compound & case & functional & remark & solute segregation energy, referenced to a substitutional site in bulk NiSi₂ (negative values favour segregation) [eV] \\
\hline
Cl substituting for Si at the Σ5 (310)[001] symmetric tilt grain boundary in fluorite NiSi₂ & substituting for Si 1.7 Å from the boundary plane, one solute atom per 0.92 nm² & r²SCAN & not checked against measurements; the solute relaxes over 1 Å off that site & -1.81 \\